Crystal, System, Method, Remark, Result
the gas-phase reaction CoCp(CO)2 + NH3 → Co(NH2)(CO)2 + CpH, -, ωB97M(2)//PBE0-D3(BJ), not checked against measurements; far from the other functionals; a ground state's spin is unsure, ΔrH(298 K) 363.2 kJ/mol
gas-phase reaction Hf(MeCp)2Me(OMe) + H2O → Hf(MeCp)2Me(OH) + MeOH, -, CCSD(T)//PBE0-D3(BJ), not checked against measurements, ΔrH(298 K) 13.4 kJ/mol
gas-phase reaction WCl3 → WCl2 + Cl, -, optB88-vdW//PBE0-D3(BJ), a ground state's spin is unsure, "heat of reaction, ΔH, at 298 K 438.8 kJ/mol"
gas-phase reaction Al(CH3CH(CH3)O)(N(CH3)2)2 → Al(N(CH3)2)2 + CH3CH(CH3)O, -, ωB97M(2)//PBE0-D3(BJ), not checked against measurements, "heat of reaction, ΔH, at 298 K 486.9 kJ/mol"
the gas-phase reaction B(OEt)3 → BH(OEt)2 + MeCHO, -, PBE0-D3(BJ), not checked against measurements, "ΔrH(298 K) 189.9 kJ/mol; ΔrS(298 K, 1 bar) 195 J/(mol K)"
the gas-phase abstraction Ru(C6H6)(chd) + OH → Ru(cyclo[CH2CHCHCHCHCH])(C6H6) + H2O, "chd: 1,3-cyclohexadiene", PBE0-D3(BJ)//ωB97X-D3(BJ), the same calculation in ωB97M-V missed its lab check on transition metals' reaction enthalpies, reaction enthalpy ΔH_r (298 K) -130.5 kJ/mol
gas-phase ligand exchange InCp + Al(CH3)3 → In(CH3) + Al(CH3)2Cp, -, CCSD(T)//ωB97X-D3(BJ), not checked against measurements, reaction enthalpy ΔH_r (298 K) 116.9 kJ/mol
the gas-phase reaction Pt(hfac)2 + H2O → Pt(OH)(hfac) + Hhfac, hfac: hexafluoroacetylacetonato, ωB97M-V//PBE0-D3(BJ), not checked against measurements, ΔrH(298 K) 214.1 kJ/mol; reaction Gibbs free energy at 298 K and 1 bar 189 kJ/mol; reaction Gibbs free energy at 500 K and 1 bar 171 kJ/mol; reaction Gibbs free energy at 700 K and 1 bar 153 kJ/mol